Calculated properties

Within PBE0-D3(BJ)//ωB97X-D3(BJ), the gas-phase ligand-exchange reaction VCl4 + SiH2Cl2 → VHCl3 + SiHCl3 (remark: not checked against measurements) is found to have an activation enthalpy ΔH‡ at 298 K for the doublet pathway from isolated reactants of 83.7 kJ/mol.
Within ωB97M-V//ωB97X-D3(BJ), the gas-phase protolysis Co(EtCp)2 + N2H4 → Co(NH2NH)(EtCp) + EtCpH (EtCpH: 1-ethylcyclopentadiene) (remark: this method missed its lab check on activation energies) is found to have an activation enthalpy ΔH‡ at 298 K for the doublet pathway from isolated reactants of 121.3 kJ/mol.
Within CCSD(T)//ωB97X-D3(BJ), the gas-phase protolysis SiF4 + CH3CH(CH3)OH → SiF3OCH(CH3)2 + HF (remark: the same calculation in ωB97M-V missed its lab check on activation energies) is found to have a ΔH‡(298 K) relative to separated reactants on the singlet surface of 79.8 kJ/mol.
the protolytic ligand substitution of WBr5(g) with (CH3)3CNH2(g) that produces W((CH3)3CNH)Br4(g) and releases HBr(g) was studied in ωB97M-V//ωB97X-D3(BJ) (remark: this method missed its lab check on activation energies; strong spin-orbit coupling is left out), where its activation enthalpy ΔH‡ at 298 K for the doublet pathway from isolated reactants equals 19.7 kJ/mol.